{"formula": "lacunar spinel GaNb4Se8", "case": "(0 0 1) surface, 5.2-Å-thick slab", "xc": "PBEsol", "average nearest-neighbour interatomic distance [Å]": 2.511, "geometric slab thickness excluding atomic radii [Å]": 3.372, "closest atom–atom distance [Å]": 2.463}